Computed values

PBEsol gives BaPtAu₄ (Cmmm, No. 65) a density of states N(E) averaged over approximately E_F ± 0.2 eV of 0.286 states/eV per atom.

r²SCAN gives ordered Ga₁.₅Al₀.₅NAs (Pmm2, No. 25) a density of states N(E) averaged over approximately E_F ± 0.2 eV of 0.094 states/eV per atom.

PBEsol predicts that MgY₂Au (P4/mmm, No. 123) has a density of states N(E) averaged over approximately E_F ± 0.2 eV of 0.847 states/eV per atom, a mean Fermi velocity ⟨v_F⟩ of 3.317 10⁵ m/s, an arithmetic mean of the Voigt and Reuss shear moduli of 28.43 GPa, a VRH Young's modulus of 73.53 GPa, a C11 of 96.70 GPa and a C12 of 57.89 GPa.

vdW-DF predicts that hcp Ti has a density of states N(E) averaged over approximately E_F ± 0.2 eV of 1.182 states/eV per atom and a mean Fermi velocity ⟨v_F⟩ of 2.622 10⁵ m/s.

r²SCAN predicts that PtCu₃ (Pmmm, No. 47) has a density of states N(E) averaged over approximately E_F ± 0.2 eV of 0.331 states/eV per atom, a mean Fermi velocity ⟨v_F⟩ of 7.130 10⁵ m/s, an arithmetic mean of the Voigt and Reuss shear moduli of 59.98 GPa, a VRH Young's modulus of 162.5 GPa, a Poisson's ratio (Voigt–Reuss–Hill average) of 0.354 and a speed of sound (longitudinal, polycrystalline) of 4.569 km s⁻¹.

PBEsol predicts that RhPt₅ (C2/m, No. 12) (uniaxial strain ∥ [100]: +3.6%, transverse dimensions constant) has a density of states N(E) averaged over approximately E_F ± 0.2 eV of 1.930 states/eV per atom, a strain energy per atom of 21.48 meV atom⁻¹ and a stress along the uniaxial loading direction (positive for tension) of 12.11 GPa.

r2SCAN+rVV10 predicts that YNiGa₂ (R3̄m, No. 166) (with the lattice vectors of YNiSi₂) has a density of states N(E) averaged over approximately E_F ± 0.2 eV of 0.441 states/eV per atom, a mean Fermi velocity ⟨v_F⟩ of 5.374 10⁵ m/s, an intraband plasma frequency ω_p (isotropic average) of 4.934 eV, a Drude ħω_p (ab-plane component) of 5.640 eV, a Drude plasma energy ħω_p along the c axis of 3.067 eV and a ρ_0λ averaged over transport directions of 13.02 10⁻¹⁶ Ω m².

LDA predicts that AgCu₄In (F4̄3m, No. 216) has a density of states N(E) averaged over approximately E_F ± 0.2 eV of 0.373 states/eV per atom.

HSE06 predicts that CdCu6Si (P-6m2) has a density of states N(E) averaged over approximately E_F ± 0.2 eV of 0.263 states/eV per atom.

rMS-RPBEl predicts that Mo2CSi (Pmm2) has a density of states N(E) averaged over approximately E_F ± 0.2 eV of 0.475 states/eV per atom and a mean Fermi velocity ⟨v_F⟩ of 4.071 10⁵ m/s.

mBEEF predicts that Y₂RuNiZn (Imm2, No. 44) (+2% (001) biaxial strain) has a density of states N(E) averaged over approximately E_F ± 0.2 eV of 0.674 states/eV per atom.

HSE06 predicts that Mn₆SiGe₂ (P6̄2m, No. 189) has a density of states N(E) averaged over approximately E_F ± 0.2 eV of 0.332 states/eV per atom, a spin polarization near the Fermi level of -18.64 % and a maximum spin magnetic moment on a single atom of 4.166 Bohr magnetons.

GAM gives Ru3Ge2 (P-3m1) a density of states N(E) averaged over approximately E_F ± 0.2 eV of 1.295 states/eV per atom.

LDA (VWN) gives VTiSi (I4/mmm, No. 139) a density of states N(E) averaged over approximately E_F ± 0.2 eV of 0.871 states/eV per atom.

MS1 gives Ir₃Si (I4/mcm, No. 140) a density of states N(E) averaged over approximately E_F ± 0.2 eV of 0.505 states/eV per atom.

HSE06 predicts that ordered Au₂Sn₀.₅Si₀.₅Bi₂ (Pm, No. 6) ((001) in-plane biaxial strain of +1.5%, no out-of-plane cell relaxation) has a density of states N(E) averaged over approximately E_F ± 0.2 eV of 0.303 states/eV per atom, a strain energy per atom of 4.418 meV atom⁻¹ and an average in-plane stress (tensile positive) of 1.638 GPa.

LDA gives WNi₂ (Cmcm, No. 63) a density of states N(E) averaged over approximately E_F ± 0.2 eV of 0.436 states/eV per atom.

r²SCAN predicts that Ti₄PtLi (P4/mmm, No. 123) ((110) in-plane biaxial strain of -2.4%, no out-of-plane cell relaxation) has a density of states N(E) averaged over approximately E_F ± 0.2 eV of 0.523 states/eV per atom, a strain energy per atom of 11.22 meV atom⁻¹ and an average in-plane stress (tensile positive) of -4.797 GPa.

rev-vdW-DF2 predicts that Pt3Cu (P4/mmm) has a density of states N(E) averaged over approximately E_F ± 0.2 eV of 1.421 states/eV per atom and a mean Fermi velocity ⟨v_F⟩ of 3.325 10⁵ m/s.

PBEsol predicts that Y₃ZnNiCuAl₃ (P6̄, No. 174) has a density of states N(E) averaged over approximately E_F ± 0.2 eV of 0.742 states/eV per atom, an arithmetic mean of the Voigt and Reuss shear moduli of 41.64 GPa, a VRH Young's modulus of 108.1 GPa, a C11 of 139.2 GPa, a C12 of 49.53 GPa and a C13 of 79.32 GPa.

r²SCAN predicts that TaWMo2P4 (Amm2) has a density of states N(E) averaged over approximately E_F ± 0.2 eV of 0.350 states/eV per atom.

PBEsol+SOC gives NbMoSeTe3 (P3m1) a density of states N(E) averaged over approximately E_F ± 0.2 eV of 0.611 states/eV per atom.

HSE06 predicts that ZrPtAg (I4mm, No. 107) (with the lattice vectors of TiPtAg) has a density of states N(E) averaged over approximately E_F ± 0.2 eV of 0.278 states/eV per atom and a mean Fermi velocity ⟨v_F⟩ of 6.934 10⁵ m/s.

LDA predicts that PtCu (P4mm) has a density of states N(E) averaged over approximately E_F ± 0.2 eV of 0.898 states/eV per atom.